When the etch step CF3(g) → CF3 (on the site's neighbour Si), with none of the surface's bonds parted (the first reaction of CF3• near the Si-Si back bond of (*Si)2(*SiF)SiF) on Si(100)-(2×1):F with one F per dimer atom (simulation cell of 1.18 nm²) is calculated with transition-state theory on HSE06-D3(BJ)//r²SCAN+rVV10 (remark: this method missed its lab check on barriers; another bond may react more easily; semilocal DFT tends to lower or remove radicals' barriers), the log10 of the reaction rate per free site in s⁻¹ from the gas phase at 1 Torr and 25 °C is -4.8, the log10 of the reaction rate per free site in s⁻¹ from the gas phase at 1 Torr and 250 °C is -2.2, the log10 of the reaction rate per free site in s⁻¹ from the gas phase at 1 Torr and 600 °C is -0.6, the log10 of the rate constant in s⁻¹ for passage from the adsorbed state through the TS at 25 °C is 3.7 and the log10 of the rate constant in s⁻¹ for passage from the adsorbed state through the TS at 250 °C is 7.1.

We ran transition-state theory on RPBE//r²SCAN+rVV10 on the reaction H2O → OH* + H* (dissociative adsorption) on bare Au(111) (1.16 nm² cell) (remark: r2SCAN+rVV10 missed its lab check on barriers) and found that its log10 of the reaction rate per free site in s⁻¹ from the gas at 1 Torr and 100 °C is -26.6, its log10 of the reaction rate per free site in s⁻¹ from the gas at 1 Torr and 200 °C is -20.5, its log10 of the reaction rate per free site in s⁻¹ from the gas at 1 Torr and 300 °C is -16.5 and its log10 of the reaction rate per free site in s⁻¹ from the gas at 1 Torr and 400 °C is -13.6.

When the reaction O-Cu(dmap)* + H2O → O-Cu(OH)* + Hdmap (co-reactant's ligand exchange; following O-H* + Cu(dmap)2 → O-Cu(dmap)* + Hdmap; the grafted Cu is bonded to one O and one OH of the surface; dmap = 1-dimethylamino-2-propoxo) on α-cristobalite SiO2(101) with 4.9 single silanols per nm² (1.63 nm² cell) is calculated with transition-state theory on r²SCAN+rVV10 (remark: this method missed its lab check on barriers; the products lie above the transition state; the reference surface relaxed to a lower form), the log10 of the reaction rate per free site in s⁻¹ from the gas at 1 Torr and 100 °C is -1.1, the log10 of the reaction rate per free site in s⁻¹ from the gas at 1 Torr and 200 °C is -0.5, the log10 of the reaction rate per free site in s⁻¹ from the gas at 1 Torr and 300 °C is -0.1, the log10 of the reaction rate per free site in s⁻¹ from the gas at 1 Torr and 400 °C is 0.3, the common logarithm of the rate constant in s⁻¹ for the adsorbed reactant to cross the barrier at 100 °C is 1.0 and the common logarithm of the rate constant in s⁻¹ for the adsorbed reactant to cross the barrier at 200 °C is 3.5.

We ran transition-state theory on r²SCAN+rVV10 on the reaction SiH2Cl2(g) → SiH2Cl* + Cl* (dissociative adsorption; SiH2Cl goes to the Ge atom and Cl to the Ga atom) at the two atoms of one dimer (bare Ge and bare Ga) on otherwise H-covered Ge(001)-2×1 (2.56 nm² cell) (remark: this method missed its lab check on barriers) and found that its log10 of the reaction rate per free site in s⁻¹ from the gas at 1 Torr and 300 °C is 0.4, its log10 of the reaction rate per free site in s⁻¹ from the gas at 1 Torr and 400 °C is 0.6, its log10 of the reaction rate per free site in s⁻¹ from the gas at 1 Torr and 500 °C is 0.8, its common logarithm of the rate constant in s⁻¹ for the adsorbed reactant to cross the barrier at 300 °C is 7.6, its common logarithm of the rate constant in s⁻¹ for the adsorbed reactant to cross the barrier at 400 °C is 8.3 and its common logarithm of the rate constant in s⁻¹ for the adsorbed reactant to cross the barrier at 500 °C is 8.8.

We ran transition-state theory on HSE06-D3(BJ)//r²SCAN+rVV10 on the reaction AsH3(g) → AsH2* + H* (dissociative adsorption) at two atoms of one trimer (bare As and bare As) on clean (2×2)-reconstructed InAs(111)B surface (A = 1.92 nm² per surface cell) (remark: r2SCAN+rVV10 missed its lab check on barriers) and found that its log10 of the reaction rate per free site in s⁻¹ from the gas at 1 Torr and 400 °C is -8.5, its log10 of the reaction rate per free site in s⁻¹ from the gas at 1 Torr and 550 °C is -6.3, its log10 of the reaction rate per free site in s⁻¹ from the gas at 1 Torr and 700 °C is -4.7, its common logarithm of the rate constant in s⁻¹ for the adsorbed reactant to cross the barrier at 400 °C is -1.8, its common logarithm of the rate constant in s⁻¹ for the adsorbed reactant to cross the barrier at 550 °C is 0.9 and its common logarithm of the rate constant in s⁻¹ for the adsorbed reactant to cross the barrier at 700 °C is 2.7.

We ran transition-state theory on r²SCAN+rVV10 on the reaction SiH4(g) → SiH3* + H* (dissociative adsorption) at the two atoms of one dimer (bare As and bare As) on clean AlAs(001)-c(4×4)β (the dimer is the middle one of its block, 1.28 nm² cell) (remark: this method missed its lab check on barriers) and found that its log10 of the reaction rate per free site (s⁻¹) from the gas phase at 1 Torr and 400 °C is -6.8, its log10 of the reaction rate per free site (s⁻¹) from the gas phase at 1 Torr and 550 °C is -4.9, its log10 of the reaction rate per free site (s⁻¹) from the gas phase at 1 Torr and 700 °C is -3.5 and its lg(k/s⁻¹) for passage over the barrier from the adsorbed state at 400 °C is 0.4.

We ran transition-state theory on rev-vdW-DF2//r²SCAN+rVV10 on the ligand transfer F* + CCl4 → Cl* + CFCl3, which hands Cl to a top Hf atom (originally bonded to 6 F) on a-HfF4 (surface area of 1.39 nm² per cell) (remark: r2SCAN+rVV10 missed its lab check on barriers; one site of one small amorphous model; the saddle may be that of another motion) and found that its log10 of the reaction rate per free site (s⁻¹) from the gas at 1 Torr and 150 °C is -2.0, its log10 of the reaction rate per free site (s⁻¹) from the gas at 1 Torr and 250 °C is -1.3, its log10 of the reaction rate per free site (s⁻¹) from the gas at 1 Torr and 350 °C is -0.9, its lg(k/s⁻¹) at 150 °C, reactant already adsorbed is 5.6, its lg(k/s⁻¹) at 250 °C, reactant already adsorbed is 6.8 and its lg(k/s⁻¹) at 350 °C, reactant already adsorbed is 7.7.

We ran transition-state theory on HSE06-D3(BJ)//r²SCAN+rVV10 on the reaction SiH3Cl(g) → SiH3* + Cl* (dissociative adsorption; SiH3 goes to the Ge rest atom and Cl to the Ge adatom) at an adatom and the nearest rest atom (bare Ge and bare Ge) on clean Ge(111)-2×2 with adatoms (1.66 nm² cell) (remark: r2SCAN+rVV10 missed its lab check on barriers) and found that its log10 of the reaction rate per free site in s⁻¹ from the gas at 1 Torr and 300 °C is 2.1, its log10 of the reaction rate per free site in s⁻¹ from the gas at 1 Torr and 400 °C is 2.0, its log10 of the reaction rate per free site in s⁻¹ from the gas at 1 Torr and 500 °C is 2.0, its common logarithm of the rate constant in s⁻¹ for the adsorbed reactant to cross the barrier at 300 °C is 8.0, its common logarithm of the rate constant in s⁻¹ for the adsorbed reactant to cross the barrier at 400 °C is 8.5 and its common logarithm of the rate constant in s⁻¹ for the adsorbed reactant to cross the barrier at 500 °C is 8.8.

We ran transition-state theory on ωB97M-V//r²SCAN+rVV10 on the ligand transfer F* + SiHCl(CH3)2 → H* + SiFCl(CH3)2, which hands H to a top Zr atom (originally bonded to 5 F and 3 O) on fluorinated (-111) surface of monoclinic ZrO2 with 18.0 F atoms per nm² (surface area of 1.33 nm² per cell) (remark: r2SCAN+rVV10 missed its lab check on barriers; the products lie above the transition state; the starting site has a lower form; the surface is metastable, as it has a lower form) and found that its log10 of the reaction rate per free site (s⁻¹) from the gas at 1 Torr and 150 °C is -7.2, its log10 of the reaction rate per free site (s⁻¹) from the gas at 1 Torr and 250 °C is -5.9, its log10 of the reaction rate per free site (s⁻¹) from the gas at 1 Torr and 350 °C is -5.0, its lg(k/s⁻¹) at 150 °C, reactant already adsorbed is -2.0, its lg(k/s⁻¹) at 250 °C, reactant already adsorbed is 0.5 and its lg(k/s⁻¹) at 350 °C, reactant already adsorbed is 2.3.

We ran transition-state theory on RPBE//r²SCAN+rVV10 on the reaction O-TaCl4* + H2O → O-TaCl3(OH)* + HCl (co-reactant's ligand exchange; following O-H* + TaCl5 → O-TaCl4* + HCl; the grafted Ta is bonded to one O and two OH of the surface) on hydroxylated α-Al2O3(0001), with 15.3 bridging OH per nm² (in-plane supercell area of 1.37 nm²) (remark: r2SCAN+rVV10 missed its lab check on barriers; a higher saddle may lie on the way; a lower path may exist) and found that its log10 of the reaction rate per free site (s⁻¹) from the gas phase at 1 Torr and 100 °C is -7.1, its log10 of the reaction rate per free site (s⁻¹) from the gas phase at 1 Torr and 200 °C is -5.3, its log10 of the reaction rate per free site (s⁻¹) from the gas phase at 1 Torr and 300 °C is -4.0, its log10 of the reaction rate per free site (s⁻¹) from the gas phase at 1 Torr and 400 °C is -3.1, its lg(k/s⁻¹) for passage over the barrier from the adsorbed state at 100 °C is 0.2 and its lg(k/s⁻¹) for passage over the barrier from the adsorbed state at 200 °C is 2.6.

We ran transition-state theory on rev-vdW-DF2//r²SCAN+rVV10 on the etch step CF3I(g) → CF3 (on 1 O) + I (on 3 In) (CF3I breaking its C-I bond) on clean bixbyite In2O3(111) surface (simulation cell of 1.78 nm²) (remark: not checked against measurements) and found that its log10 of the reaction rate per free site in s⁻¹ from the gas phase at 1 Torr and 25 °C is -8.8, its log10 of the reaction rate per free site in s⁻¹ from the gas phase at 1 Torr and 250 °C is -4.4, its log10 of the reaction rate per free site in s⁻¹ from the gas phase at 1 Torr and 600 °C is -1.9, its log10 of the rate constant in s⁻¹ for passage from the adsorbed state through the TS at 25 °C is -8.8, its log10 of the rate constant in s⁻¹ for passage from the adsorbed state through the TS at 250 °C is 0.4 and its log10 of the rate constant in s⁻¹ for passage from the adsorbed state through the TS at 600 °C is 5.3.

When the etch step CH3Cl(g) → CH3 (on 1 S) + Cl (on 1 Zn) (CH3Cl breaking its C-Cl bond) on clean ZnS(110) in the B3 (zinc-blende) structure (surface area of 1.22 nm² per cell) is calculated with transition-state theory on r²SCAN+rVV10 (remark: not checked against measurements), the log10 of the reaction rate per free site (s⁻¹) from the gas at 1 Torr and 25 °C is -5.5, the log10 of the reaction rate per free site (s⁻¹) from the gas at 1 Torr and 250 °C is -2.4, the log10 of the reaction rate per free site (s⁻¹) from the gas at 1 Torr and 600 °C is -0.5, the lg(k/s⁻¹) at 25 °C, reactant already adsorbed is -4.2, the lg(k/s⁻¹) at 250 °C, reactant already adsorbed is 2.7 and the lg(k/s⁻¹) at 600 °C, reactant already adsorbed is 6.5.

We ran transition-state theory on RPBE//r²SCAN+rVV10 on the etch step Cl2(g) → Cl (near the surface, with no covalent bond to it) + Cl (on the site's own Si), with the surface's Si-Cl parted, which frees Cl, where Cl isn't free, but shares its unpaired electron with Cl, 2.6 Å away (the first reaction of Cl2 near the Si-N back bond (to *N) of (*N)2(*NH)SiCl) on β-Si3N4(0001) facet functionalized with Cl at 6.0/nm² and NH at 6.0/nm² (surface area of 1.50 nm² per cell) (remark: r2SCAN+rVV10 missed its lab check on barriers; a spin crossing wasn't calculated; another bond may react more easily; its electronic state is in doubt) and found that its log10 of the reaction rate per free site (s⁻¹) from the gas at 1 Torr and 25 °C is -62.2, its log10 of the reaction rate per free site (s⁻¹) from the gas at 1 Torr and 250 °C is -34.3 and its log10 of the reaction rate per free site (s⁻¹) from the gas at 1 Torr and 600 °C is -19.3.

We ran transition-state theory on rev-vdW-DF2//r²SCAN+rVV10 on the reaction H2S(g) → SH* + H* (dissociative adsorption; SH goes to the Ga atom and H to the P atom) at two bonded surface atoms (bare Ga and bare P) on clean (110) GaP (in-plane supercell area of 1.25 nm²) (remark: r2SCAN+rVV10 missed its lab check on barriers) and found that its log10 of the reaction rate per free site (s⁻¹) from the gas phase at 1 Torr and 400 °C is 2.5, its log10 of the reaction rate per free site (s⁻¹) from the gas phase at 1 Torr and 550 °C is 2.5, its log10 of the reaction rate per free site (s⁻¹) from the gas phase at 1 Torr and 700 °C is 2.5, its lg(k/s⁻¹) for passage over the barrier from the adsorbed state at 400 °C is 7.1, its lg(k/s⁻¹) for passage over the barrier from the adsorbed state at 550 °C is 8.2 and its lg(k/s⁻¹) for passage over the barrier from the adsorbed state at 700 °C is 8.9.

When the ligand transfer F* + CH3COCl → Cl* + CH3COF, which hands Cl to a top Li atom (originally bonded to 5 F) on LiF(100) (surface area of 1.18 nm² per cell) is calculated with transition-state theory on rev-vdW-DF2//r²SCAN+rVV10 (remark: r2SCAN+rVV10 missed its lab check on barriers; a lower path may exist; the saddle may be that of another motion), the log10 of the reaction rate per free site (s⁻¹) from the gas at 1 Torr and 150 °C is -11.3, the log10 of the reaction rate per free site (s⁻¹) from the gas at 1 Torr and 250 °C is -8.9, the log10 of the reaction rate per free site (s⁻¹) from the gas at 1 Torr and 350 °C is -7.3, the lg(k/s⁻¹) at 150 °C, reactant already adsorbed is -2.8, the lg(k/s⁻¹) at 250 °C, reactant already adsorbed is 0.0 and the lg(k/s⁻¹) at 350 °C, reactant already adsorbed is 2.0.

We ran transition-state theory on rev-vdW-DF2//r²SCAN+rVV10 on the reaction PH3(g) + CH3* → PH2* + CH4(g) (exchange with a surface group; the molecule's H atom bonds to the surface group's C atom, and the rest of the molecule stays on the surface) at a surface Ga atom at the trench's edge on β2 phase of the otherwise clean GaAs(001)-(2×4) surface (with an H-terminated As neighbour, 2.55 nm² supercell) (remark: not checked against measurements) and found that its log10 of the reaction rate per free site in s⁻¹ from the gas at 1 Torr and 400 °C is -3.2, its log10 of the reaction rate per free site in s⁻¹ from the gas at 1 Torr and 550 °C is -2.2, its log10 of the reaction rate per free site in s⁻¹ from the gas at 1 Torr and 700 °C is -1.5, its common logarithm of the rate constant in s⁻¹ for the adsorbed reactant to cross the barrier at 400 °C is 3.2, its common logarithm of the rate constant in s⁻¹ for the adsorbed reactant to cross the barrier at 550 °C is 4.9 and its common logarithm of the rate constant in s⁻¹ for the adsorbed reactant to cross the barrier at 700 °C is 6.0.

We ran transition-state theory on rev-vdW-DF2//r²SCAN+rVV10 on the reaction O-H* + WF6 → O-WF5* + HF (first ligand exchange) on Si0.5Ge0.5(100), each dimer Si-OH/Ge-H, with the orientation alternating between the two sides of the row (A = 1.22 nm² per surface cell) (remark: r2SCAN+rVV10 missed its lab check on barriers; one random arrangement of the alloy) and found that its log10 of the reaction rate per free site in s⁻¹ from the gas at 1 Torr and 100 °C is -1.0, its log10 of the reaction rate per free site in s⁻¹ from the gas at 1 Torr and 200 °C is -0.7, its log10 of the reaction rate per free site in s⁻¹ from the gas at 1 Torr and 300 °C is -0.5, its log10 of the reaction rate per free site in s⁻¹ from the gas at 1 Torr and 400 °C is -0.3, its common logarithm of the rate constant in s⁻¹ for the adsorbed reactant to cross the barrier at 100 °C is 7.8 and its common logarithm of the rate constant in s⁻¹ for the adsorbed reactant to cross the barrier at 200 °C is 8.9.

We ran transition-state theory on r²SCAN+rVV10 on the ligand transfer F* + BCl3 → Cl* + BFCl2, which hands Cl to a top Mg atom (originally bonded to 5 F; already with 1 Cl in place of as many F) on MgF2(110) (1.58 nm² cell) (remark: this method missed its lab check on barriers; a lower path may exist; the products lie above the transition state) and found that its log10 of the reaction rate per free site (s⁻¹) from the gas at 1 Torr and 250 °C is 0.8, its log10 of the reaction rate per free site (s⁻¹) from the gas at 1 Torr and 350 °C is 0.9, its lg(k/s⁻¹) at 150 °C, reactant already adsorbed is 0.5, its lg(k/s⁻¹) at 250 °C, reactant already adsorbed is 3.0 and its lg(k/s⁻¹) at 350 °C, reactant already adsorbed is 4.6.

We ran transition-state theory on r²SCAN+rVV10 on the ligand transfer F* + SiCl3(CH3) → Cl* + SiFCl2(CH3), which hands Cl to a top Zr atom (originally bonded to 6 F) on β-ZrF4(-111) (1.80 nm² cell) (remark: this method missed its lab check on barriers) and found that its log10 of the reaction rate per free site (s⁻¹) from the gas at 1 Torr and 150 °C is -4.9, its log10 of the reaction rate per free site (s⁻¹) from the gas at 1 Torr and 250 °C is -3.9, its log10 of the reaction rate per free site (s⁻¹) from the gas at 1 Torr and 350 °C is -3.2, its lg(k/s⁻¹) at 150 °C, reactant already adsorbed is 0.1, its lg(k/s⁻¹) at 250 °C, reactant already adsorbed is 2.3 and its lg(k/s⁻¹) at 350 °C, reactant already adsorbed is 3.8.

When the etch step XeF2(g) → F (on 1 C) + XeF (on 1 C) (XeF2 breaking its Xe-F bond) on bare diamond(100), with symmetric dimers (2×1) (1.01 nm² cell) is calculated with transition-state theory on HSE06-D3(BJ)//r²SCAN+rVV10 (remark: not checked against measurements; r2SCAN+rVV10's magnetism here may be an artefact), the log10 of the reaction rate per free site in s⁻¹ from the gas phase at 1 Torr and 25 °C is 2.9, the log10 of the reaction rate per free site in s⁻¹ from the gas phase at 1 Torr and 250 °C is 2.8, the log10 of the reaction rate per free site in s⁻¹ from the gas phase at 1 Torr and 600 °C is 3.0, the log10 of the rate constant in s⁻¹ for passage from the adsorbed state through the TS at 25 °C is 8.5, the log10 of the rate constant in s⁻¹ for passage from the adsorbed state through the TS at 250 °C is 10.4 and the log10 of the rate constant in s⁻¹ for passage from the adsorbed state through the TS at 600 °C is 11.4.

When the reaction OH* + NH3 → NH2* + H2O (surface group's replacement) on hydroxylated rutile SnO2(110), with 4.7 terminal OH and 4.7 bridging OH per nm² (1.29 nm² cell) is calculated with transition-state theory on RPBE//r²SCAN+rVV10 (remark: not checked against measurements; sensitive to the slab's thickness), the log10 of the reaction rate per free site in s⁻¹ from the gas at 1 Torr and 100 °C is -28.6, the log10 of the reaction rate per free site in s⁻¹ from the gas at 1 Torr and 200 °C is -22.1, the log10 of the reaction rate per free site in s⁻¹ from the gas at 1 Torr and 300 °C is -17.9, the log10 of the reaction rate per free site in s⁻¹ from the gas at 1 Torr and 400 °C is -15.0 and the common logarithm of the rate constant in s⁻¹ for the adsorbed reactant to cross the barrier at 100 °C is -19.9.

We ran transition-state theory on RPBE//r²SCAN+rVV10 on the ligand transfer F* + SiCl2(CH3)2 → Cl* + SiFCl(CH3)2, which hands Cl to a top Al atom (originally bonded to 5 F) on α-AlF3(11-20) (1.39 nm² cell) (remark: r2SCAN+rVV10 missed its lab check on barriers) and found that its log10 of the reaction rate per free site (s⁻¹) from the gas at 1 Torr and 150 °C is -10.2, its log10 of the reaction rate per free site (s⁻¹) from the gas at 1 Torr and 250 °C is -8.4 and its log10 of the reaction rate per free site (s⁻¹) from the gas at 1 Torr and 350 °C is -7.2.

We ran transition-state theory on RPBE//r²SCAN+rVV10 on the reaction H2O(g) → OH* + H* (dissociative adsorption; OH goes to the In atom and H to the P atom) at two bonded surface atoms (bare In and bare P) on clean cation-polar (A) InP(111)-2×2 surface (A = 1.80 nm² per surface cell) (remark: r2SCAN+rVV10 missed its lab check on barriers) and found that its log10 of the reaction rate per free site in s⁻¹ from the gas at 1 Torr and 400 °C is -3.7, its log10 of the reaction rate per free site in s⁻¹ from the gas at 1 Torr and 550 °C is -2.5 and its log10 of the reaction rate per free site in s⁻¹ from the gas at 1 Torr and 700 °C is -1.6.

We ran transition-state theory on RPBE//r²SCAN+rVV10 on the reaction GeH4(g) → GeH3* + H* (dissociative adsorption; GeH3 goes to the In rest atom and H to the In adatom) at an adatom and the nearest rest atom (bare In and bare In) on clean InN(0001) surface with indium adatoms in a (2×2) arrangement (A = 1.30 nm² per surface cell) (remark: r2SCAN+rVV10 missed its lab check on barriers; its electronic state is in doubt; the path was followed in a higher electronic state) and found that its log10 of the reaction rate per free site in s⁻¹ from the gas at 1 Torr and 400 °C is -2.4, its log10 of the reaction rate per free site in s⁻¹ from the gas at 1 Torr and 550 °C is -1.2 and its log10 of the reaction rate per free site in s⁻¹ from the gas at 1 Torr and 700 °C is -0.4.